## LiLuMgAu (space group F-43m)
r2SCAN results
average volume per atom: 19 Å3/atom

## Fe3NiP4 (space group Pmc21)
r2SCAN results
calculated VBM–CBM gap: 0.0 eV

## CdCl2-type nickel dichloride
r²SCAN+U+rVV10 results
spin polarisation of the current along its most favourable direction: 0.0 %
largest altermagnetic splitting between spin-up and spin-down bands: 0.00 eV
mean altermagnetic band splitting: 0.000 eV

## Al₁₁Ag₆Ba₂ (space group R-3m)
r2SCAN results
mass density: 5.51 g/cm^3
formation energy ΔE_cp relative to the most competing phases: 25 meV per atom
cohesion energy: 3.37 eV atom⁻¹
density of states at the Fermi level: 0.28 per eV per atom

## GdNaCs₄Te₄ (space group I-4)
PBE results
formation energy from the elements: -1.1 eV atom⁻¹

## SnBiBr₂ (space group P-3m1)
vdW-DF-cx results
calculated VBM–CBM gap: 0.0 eV

## baria (space group P6₃/mmc)
r2SCAN results
shear modulus: 15 GPa
Young's modulus: 41 GPa
measured: BaO (cubic, Fm-3m): shear modulus = 36 GPa (single crystal, 298 K, Hill average from single-crystal moduli)

## CeSnCl6 (space group P-31c)
r²SCAN+rVV10 results
formation energy from the elements: -1.9 eV atom⁻¹

## CoSrCl₄ (space group I4₁/a)
r²SCAN+U+rVV10 results
mass density: 3.20 g/cm^3
formation energy ΔE_cp relative to the most competing phases: 24 meV per atom

## Ga₂PdS₄ (space group P4₂/mnm)
r²SCAN+rVV10 results
formation energy from the elements: -0.7 eV atom⁻¹

## CrCoLa₂O₆ (space group R-3)
r²SCAN+U results
average volume per atom: 11 Å3/atom

## WB₃P₅ (space group P6₃mc), compare: mixture
RPBE against the same mixture results
energy above the competing-phase mixture (RPBE): 27 meV per atom

## NiRuO₄H (space group Cc)
r2SCAN results
net spin moment: 0.0 μ_B/atom

## ordered Cs₀.₂₅K₀.₇₅Br (space group P-6m2)
r2SCAN results
formation energy from the elements: -1.9 eV atom⁻¹

## beryllium diphosphide (space group Pna2₁)
HSEsol results
net spin moment: 0.0 μ_B/atom

## Nb₂PbS₃ (space group P-6m2)
PBE results
mass density: 6.73 g/cm^3
formation energy ΔE_cp relative to the most competing phases: 15 meV per atom
cohesion energy: 5.31 eV atom⁻¹
density of states at the Fermi level: 0.23 per eV per atom